Computed values

Q: What does rev-vdW-DF2 give for the surface reaction SiF$_2$N(CH$_3$)$_2$_ads → SiFN(CH$_3$)$_2$_ads + F_ads on C54-type TiSi$_2$(131) terminated by both Si and Ti atoms (axis convention a < b < c)?
A: The Si-F distance in the transition state (breaking bond) is 2.17 Å, the magnitude of the transition state's imaginary frequency (rigid slab) is 153 cm-1, the net Bader charge on the adsorbate in the transition state is -0.61 e and the zero-point correction to the forward barrier is -0.02 eV.

Q: What does LAK on r2SCAN geometries give for an O atom (bonded to 3 Ga; 3.80 Å from the defect) at an O vacancy (charge +2; the missing O was bonded to 2 Ga and 1 Zn; nearest metals Ga at 2.1 Å, Ga at 2.5 Å, Zn at 2.6 Å, Ga at 2.9 Å and Ga at 3.3 Å) in amorphous oxide of Ga and Zn in the atomic ratio 5:1 (remark: such values missed their lab check; a learned potential made the glass; includes a lasting rearrangement of the glass)?
A: The quadrupole coupling C_Q of ¹⁷O is 4.90 MHz.

Q: What does r²SCAN give for a Ga atom (bonded to 4 O; 3.42 Å from the defect) at an O vacancy holding one H (charge +1; as H on metal; the missing O was bonded to 4 Zn; nearest metals Zn at 1.7 Å, Zn at 1.9 Å, Zn at 2.1 Å, Zn at 2.4 Å and Zn at 3.4 Å) in amorphous oxide of Ga and Zn in the atomic ratio 1:2 (remark: not checked against measurements; a learned potential made the glass; without the cell's charged background, about 0.2 eV higher per unit of positive charge; with the core hole its sign may differ)?
A: The initial-state Ga 1s binding-energy shift (relative to its element's mean in the defect-free film) is 0.02 eV and the initial-state Ga 1s binding-energy shift (relative to the same atom without the defect) is -0.06 eV.

Task: estimate the DD-PBE0 on HSE06 geometries result for N on O's site next to a vacancy of O in rutile GeO2 (P42/mnm) (charge 0, spin 1/2, about C2v symmetry) (remark: this charge is never the stable one).
Answer: net spin on all the Ge atoms 0.55 electrons, net spin on all the N atoms 0.07 electrons and net spin on all the O atoms 0.37 electrons

Task: estimate the rev-vdW-DF2 result for the transition-state structure for F diffusing into the Ir(111) slab (1.7 F atoms/nm², between its most stable site on the surface and that 2.15 to 4.3 Å deep) (remark: the saddle leads to a state with a displaced host atom).
Answer: largest displacement of a host atom 4.11 Å and strain energy of the host lattice 6.56 eV

Q: What does r²SCAN give for a substrate-free layer, 0.56 nm thick, parallel to the (100) plane of PdSi (Pnma) (8 atomic layers, both faces Si-terminated and cut 0.97 Å above the next Pd layer, 300 K, current along [010]) (remark: not checked against measurements)?
A: The ballistic conductance per width (Fermi level shifted by -0.2 eV) is 2.75 G₀/nm, the ballistic conductance per width (Fermi level shifted by -0.1 eV) is 2.60 G₀/nm, the ballistic conductance per width (Fermi level shifted by +0.1 eV) is 3.35 G₀/nm and the ballistic conductance per width (Fermi level shifted by +0.2 eV) is 4.17 G₀/nm.

Q: What does rev-vdW-DF2 give for an ordered monolayer of the carboxylic acid C7H6O2 (R-COOH → RCOO* + H*, R = phenyl, H* on a surface anion) on bare wurtzite ZnO(10$\bar{1}$0) (2.39 molecules per nm², 2 per cell) (remark: not checked against measurements)?
A: The reaction energy per molecule (from the uncoated surface and the gas, negative if favourable) is -2.58 eV and the reaction energy per area (from the uncoated surface and the gas, negative if favourable) is -6.1 eV/nm².

Q: What does HSE06 + one-dimensional multiphonon theory give for a substitutional Ni impurity at the Ti site in antiferrodistortive SrTiO$_3$ (net spin 1 μB at charge -1 and 2 μB at charge -2) (remark: one charge is never the lowest (negative U); a lower electronic state was found; depends on the cell's size; may include a distortion of the host itself; other routes probably dominate; such values missed their lab check badly, and real capture can be far faster)?
A: The direct multiphonon capture cross-section at 300 K (hole capture at charge -2) is 2e-15 cm², the direct multiphonon capture cross-section at 150 K (hole capture at charge -2) is 3.6e-15 cm², the direct multiphonon capture cross-section at 450 K (hole capture at charge -2) is 1.4e-15 cm², the direct multiphonon capture coefficient at 300 K (hole capture at charge -2) is 1.3e-08 cm³/s and the activation energy of the capture cross-section near 300 K (hole capture at charge -2) is -0.02 eV.

Task: estimate the r2SCAN+rVV10 on rev-vdW-DF2 geometries result for an ordered monolayer of the carboxylic acid C13H26O2 (R-COOH → RCOO* + ½ H2, R = dodecyl) on bare ZrN(100) (3.18 molecules per nm², 1 per cell) (remark: not checked against measurements).
Answer: reaction energy per molecule (from the uncoated surface and the gas, negative if favourable) -4.01 eV and work function of the uncoated surface 2.28 eV

Task: estimate the G0W0@ωB97X-D3(BJ)//ωB97X-D3(BJ) result for gaseous P(SiH3)2 (name: bis(silyl)phosphorus) (remark: not checked against measurements).
Answer: binding energy of occupied level 13 (counted from the highest, with levels of like energy grouped) 20.4 eV

Q: What does harmonic transition-state theory on optB88-vdW//rev-vdW-DF2 give for the reaction Rh(MeCp)(chd)* → Rh(chd)* + (MeCp)* on Rh(111) precovered with 7.6 CO per nm² (1.57 nm² cell, chd: 1,3-cyclohexadiene) (remark: the same calculation in rev-vdW-DF2 missed its lab check on clean surfaces' barriers; the saddle is mainly another motion than the bond's breaking; may be too fast, as any rise to the separated fragments isn't counted)?
A: The log10 of the forward rate constant in s⁻¹ (200 °C) is 8.3, the log10 of the forward rate constant in s⁻¹ (300 °C) is 9.0 and the log10 of the forward rate constant in s⁻¹ (400 °C) is 9.5.

Task: estimate the ωB97M-V/SMD//B3LYP-D4 result for the aqueous cleavage of the Si-N bond of Si(OPO(OH)2)(OH)2-NHSiH3 (a cluster model of nitride in phosphoric acid) by HO2⁻ (keeping its O-O bond) (3 further explicit waters, etchant at 1 mol/L, associative path) (remark: this method missed its lab check).
Answer: Gibbs energy of the reactant complex relative to the separated reactants (25 °C) -90.6 kJ/mol, Gibbs energy of the first transition state relative to the separated reactants (Si-O forms and 2 H transfers, 25 °C) -34.4 kJ/mol, Gibbs energy of the intermediate relative to the separated reactants (adduct, 25 °C) -77.8 kJ/mol, Gibbs energy of the second transition state relative to the separated reactants (Si-N breaks, 25 °C) -64.2 kJ/mol and Gibbs energy of the product complex relative to the separated reactants (25 °C) -100.7 kJ/mol

Task: estimate the RPBE ΔSCF on r2SCAN+rVV10 geometries result for a surface Ti atom (bonded to 5 N, and to O of the adsorbate; level with the adsorbate-free surface's top heavy atom; one of 3 alike) beside the adsorbed product of the step Ti(OiPr)4 → Ti(OiPr)3* + OiPr* on pristine TiN (100) facet (coverage 0.86 per nm²) (remark: its lab check passed, but had no case like this; not fully relaxed in its magnetic state; the product may have lower forms).
Answer: core-level Ti 2p3/2 binding-energy shift (relative to the substrate's own line) 0.20 eV

Q: What does r2SCAN ΔSCF give for an O atom (neighbours Zn at 1.95 Å (which has 4 O), Ga at 2.15 Å (5 O), In at 2.18 Å (6 O), In at 2.24 Å (6 O); 3.5 Å from the defect) at an O vacancy (charge 0; the missing O was bonded to 2 Ga and 1 Zn; nearest metals Ga at 1.3 Å, Zn at 1.9 Å, Ga at 2.7 Å, Zn at 2.8 Å and In at 3.4 Å) in amorphous In-Ga-Zn oxide (In:Ga:Zn = 2:1:2) (remark: not checked against measurements; a learned potential made the glass; includes a lasting rearrangement of the glass)?
A: The core-level O 1s binding-energy shift (relative to its element's mean in the defect-free film) is -0.03 eV.

Task: estimate the PW6B95-D3(BJ)//ωB97X-D3(BJ) result for the reactant complex of the gas-phase abstraction Ti(N(CH3)2)2Cl2 + OH → Ti(CH3NCH2)(N(CH3)2)Cl2 + H2O (doublet) (remark: not checked against measurements).
Answer: enthalpy at 298 K relative to the separated reactants -202.4 kJ/mol

Task: estimate the PBE0-D3(BJ)/SMD//B3LYP-D4 result for OH⁻-mediated Si–N bond breaking in the Si(OH)$_3$-NHSiH$_3$ cluster model of silicon nitride in water (6 further explicit waters, etchant at 1 mol/L, associative path) (remark: this method missed its lab check).
Answer: Gibbs energy of the reactant complex relative to the separated reactants (25 °C) -23.6 kJ/mol, Gibbs energy of the first transition state relative to the separated reactants (Si-O forms and 2 H transfers, 25 °C) 41.7 kJ/mol, Gibbs energy of the first intermediate relative to the separated reactants (adduct, 25 °C) 19.6 kJ/mol, Gibbs energy of the second transition state relative to the separated reactants (2 H transfers, 25 °C) 36.6 kJ/mol, Gibbs energy of the second intermediate relative to the separated reactants (adduct, 25 °C) 17.6 kJ/mol and Gibbs energy of the product complex relative to the separated reactants (25 °C) -50.6 kJ/mol

Q: What does LDA on r2SCAN+rVV10 geometries give for a ferroelectric Pca2_1 HfO$_2$(111) film sandwiched between Ru(0001) electrodes under short-circuit conditions (6 cation planes thick, hcp Ru strained to fit the film, abrupt single-domain model, polarization counted from cubic fluorite, with 1/2 O removed for each outermost cation at its top interface, polarized away from the top interface) (remark: not checked against measurements)?
A: The out-of-plane electric field in the film (negative if it opposes the polarization) is 2.4 MV/cm.

Task: estimate the rev-vdW-DF2 result for HCN* → CH* + N* on Si/Ti-terminated Ti$_5$Si$_3$(0001) (remark: not checked against measurements; the program warned about an electronic state; an adsorbed atom has sunk below the surface).
Answer: reaction energy (each species adsorbed separately) -2.21 eV

Q: What does r²SCAN give for Ru_Ni at the (111) twin boundary of MnP-type NiSi (substituting for Ni 1.3 Å from the boundary plane, one solute atom per 1.14 nm²) (remark: not checked against measurements)?
A: The segregation energy from a substitutional site in bulk NiSi (negative if bound) is 0.27 eV.

Q: What does HSE give for a complex of a substitutional N impurity at the O site and a substitutional N impurity at the O site in bixbyite Y$_2$O$_3$ (charge +1, spin 1/2, about C2 symmetry, nucleus: O with 4 Y at 2.21 to 2.34 Å, 3.07 Å from the atom with the most spin, mean of 2 alike)?
A: The principal ¹⁷O hyperfine value (smallest in size) is 0.23 MHz, the principal ¹⁷O hyperfine value (middle in size) is 0.71 MHz, the principal ¹⁷O hyperfine value (largest in size) is 0.85 MHz and the core-polarization part of the isotropic ¹⁷O hyperfine coupling is -0.09 MHz.

Q: What does BEEF-vdW on rescaled rev-vdW-DF2 geometries give for the Mo/Si-terminated tetragonal MoSi$_2$(110) surface with one top-plane Si atom replaced by Rh (remark: the same calculation in rev-vdW-DF2 missed its lab check on pure metals)?
A: The substitution energy (Rh taken from solid Rh, Si returned to solid Si) is -0.45 eV and the segregation energy (from the like site 4.5 Å deep, negative if this site is favored) is -2.97 eV.

Q: What does HSE06 on r2SCAN+rVV10 geometries give for zb-Al$_{0.75}$Sc$_{0.25}$N with 2.08% of the cation sites and 2.08% of the N sites left vacant for charge compensation (stress-free, one quasi-random Al35Sc12N47 cell) (remark: not checked against measurements)?
A: The highest filled level relative to the wurtzite phase's (aligned at the anions) is 0.21 eV and the lowest empty level relative to the wurtzite phase's (aligned at the anions) is -0.47 eV.

Q: What does optB88-vdW//rev-vdW-DF2 give for the reaction C2* → 2 C* on Al/Co-terminated CoAl(110) precovered with 14.3 Al per nm² (0.91 nm² cell) (remark: the same calculation in rev-vdW-DF2 missed its lab check on clean surfaces' barriers; the barrier may be too high, as the path starts above the reactants' lowest state; the surface itself rearranges)?
A: The energy of the transition state less that on the clean surface, both relative to the gas is -0.13 eV.

Q: What does r²SCAN give for an O atom (bonded to 3 In; 3.76 Å from the defect) at interstitial H (charge -1; as H on metal; nearest metals In at 1.9 Å, In at 2.1 Å, In at 2.9 Å, In at 3.3 Å and In at 3.4 Å) in amorphous In$_2$O$_3$ (a-In$_2$O$_3$) (remark: not checked against measurements; a learned potential made the glass; usually not the lowest form at this charge; without the cell's charged background, about 0.2 eV higher per unit of positive charge; with the core hole its sign may differ)?
A: The initial-state O 1s binding-energy shift (relative to its element's mean in the defect-free film) is -0.08 eV and the initial-state O 1s binding-energy shift (relative to the same atom without the defect) is 0.14 eV.

Q: What does PBE0-D3(BJ) on r2SCAN+rVV10 geometries give for the reaction Se-Se + HBr → Se-Br + H-Se of one molecule with one Se-Se bond in non-crystalline GeSe$_2$ (at one 2.36 Å bond picked as typical, with the attacked Se bonded to 1 Ge and 1 Se, and the leaving Se to 1 Se and 1 Ge at an angle of 101° to the bond) (remark: the same calculation in r2SCAN+rVV10 missed its lab check on reaction energies; a learned potential made the glass)?
A: The reaction energy (from the free gas and the empty glass, negative if favourable) is 0.24 eV.

Q: What does RPBE//r2SCAN+rVV10 give for the reaction O-Si(OEt)3* + O → O-Si(OEt)2(OCHMe)* + OH (hydrogen abstraction by a radical; following O-H* + Si(OEt)4 → O-Si(OEt)3* + EtOH; the grafted Si is bonded to one O of the surface) on α-cristobalite SiO$_2$(101) surface with 4.9 single silanol groups/nm² (1.63 nm² cell) (remark: not checked against measurements; no saddle was found)?
A: The overall barrier (largest rise from any state to a later one, desorption included) is 0.15 eV.

Q: What does LAK on r2SCAN geometries give for a Zn atom (bonded to 4 O; 2.60 Å from the defect) at an O vacancy (charge +2; the missing O was bonded to 4 Zn; nearest metals Zn at 2.2 Å, Zn at 2.5 Å, Zn at 2.6 Å, Ga at 3.3 Å and Ga at 3.6 Å) in amorphous In-Ga-Zn oxide (In:Ga:Zn = 1:1:2) (remark: such values missed their lab check; a learned potential made the glass)?
A: The quadrupole coupling C_Q of ⁶⁷Zn is 28.0 MHz.

Q: What does rev-vdW-DF2//r2SCAN+rVV10 give for the reaction O(surface) + 2 HBr(g) → 2 Br(surface) + H2O(g) on initially bare amorphous Al2O3, after replacing 2.7 O per nm² by 2 Br each (1.11 nm² cell) (remark: not checked against measurements; a rebuilt layer, which a real surface needn't reach; one patch of a glass that a learned potential made)?
A: The mean reaction energy (from zero up to this coverage) is -1.28 eV and the mean reaction energy (from 0.9 per nm² up to this coverage) is -0.93 eV.

Task: estimate the r2SCAN+rVV10 result for a freestanding (001)-oriented monoclinic ZrO$_2$ (P21/c) thin film with a thickness of 6 cation layers (2×1 cell, bare, doped with 1 Ta for Zr and 1 N for O per 54 Å² cell, dopants in the outermost cation layer) (remark: this method missed its lab check).
Answer: segregation energy from the film's middle (negative if favorable) -0.657 eV per Ta

Q: What does PBEsol ΔSCF on r2SCAN+rVV10 geometries give for a surface Pt atom (bonded to 9 Pt, and to C and Ni of the adsorbate; 0.2 Å above the adsorbate-free surface's top heavy atom; one of 2 alike) beside the adsorbed product of the step Ni(CO)4 → Ni(CO)3* + CO* on adsorbate-free Pt (111) facet (coverage 0.94 per nm²) (remark: its lab check passed, but had no case like this; the program warned about the relaxation's electronic state; the product may have lower forms)?
A: The core-level Pt 4f7/2 binding energy (from the Fermi level, calibrated to one measured line) is 71.78 eV and the core-level Pt 4f7/2 binding-energy shift (relative to the substrate's own line) is 0.72 eV.

Task: estimate the r2SCAN on HSE06 geometries result for a complex of a substitutional Li impurity at the Ga site and a N-site vacancy in α-GaN (charge 0, spin 1/2, about Cs symmetry, nucleus: Ga with 3 N at 1.89 to 1.90 Å, 3.47 Å from the atom with the most spin) (remark: this charge is never the stable one).
Answer: quadrupole coupling eQVzz/h of ⁶⁹Ga 81.8 MHz and net spin on the atom (in its Voronoi cell) 0.148 electrons

Task: estimate the transition-state theory on r2SCAN+rVV10 result for the ligand transfer F* + AlCl2(CH3) → Cl* + AlFCl(CH3), which hands Cl to a top Zr atom (originally bonded to 5 F and 3 O) on fluorinated m-ZrO$_2$($\bar{1}$11) with 18.0 F/nm² (1.33 nm² cell) (remark: this method missed its lab check on barriers; a higher saddle may lie on the way; the barrier may be largely the molecule's release from another site; the products lie above the transition state; the starting site has a lower form; the surface is metastable, as it has a lower form).
Answer: log10 of the rate constant of crossing the barrier in s⁻¹ (from the adsorbed state, 150 °C) 6.4, log10 of the rate constant of crossing the barrier in s⁻¹ (from the adsorbed state, 250 °C) 7.5 and log10 of the rate constant of crossing the barrier in s⁻¹ (from the adsorbed state, 350 °C) 8.3